[hybrid DFT (HSE06)] near-interface H_i at the GaN(0001)/pseudomorphic Al0.25Ga0.75N interface, 5.2 Å into the Al0.25Ga0.75N from interface 2, the N face, (000-1), of GaN against Al0.25Ga0.75N, bonded to 1 Ga + 1 N at charge +1, bonded to 3 Ga at charge -1 (remark: one site in one model; one charge is only metastable; this method missed its lab check): +1/0 trap level above the GaN valence band edge = 3.61 eV, E_CBM(GaN) − ε(+1/0) = -0.40 eV, +1/0 trap level above the Al0.25Ga0.75N valence band edge = 3.87 eV, E_CBM(Al0.25Ga0.75N) − ε(+1/0) = -0.16 eV
[hybrid DFT (HSE06)] an N vacancy with added F near the interface of SiO2 on the polar faces of GaN, 1.3 Å into the GaN from interface 1, the Ga face, (0001), of GaN against SiO2 (remark: one site in one model; its depth differs with its charge; this method missed its lab check): +2/0 trap level above the GaN valence band edge = 2.12 eV
[DFT (r2SCAN)] H interstitial near where Al2O3 meets the (0001) face of GaN, 0.8 Å into the GaN from interface 2, the N face, (000-1), of GaN against Al2O3, bonded to 1 N at charge +1, bonded to 3 Al at charge -1 (remark: one site in one model; a metastable level in HSE06; the H stays a proton, with its electrons on the stack's own atoms; its depth differs with its charge; the same calculation in HSE06 missed its lab check): 0/-1 trap level above the GaN valence band edge = 0.77 eV
[HISS] interstitial H near the interface of Si3N4 with GaN of either polarity, 0.9 Å into the amorphous Si3N4 from interface 2, the N face, (000-1), of GaN against Si3N4, bonded to 1 N at charge +1, bonded to 1 Si at charge -1 (remark: one site in one model; a metastable level in HSE06; the same calculation in HSE06 missed its lab check): 0/-1 trap level above the GaN valence band edge = 1.71 eV